Computed values

Ca2Au3Sn (Fmmm) by DFT-r2SCAN => Ca 3d PDOS at E_F (states/eV/Ca atom) 0.22, Au 5d PDOS at E_F (states/eV/Au atom) 0.058, Sn 5s PDOS at E_F (states/eV/Sn atom) 0.037, Sn 5p PDOS at E_F (states/eV/Sn atom) 0.56
Zr2RhAl3 intermetallic (P6_3/mmc, hexagonal) by DFT-r2SCAN => ε_1 at 633 nm 1.4, imaginary part of the dielectric function at 633 nm 20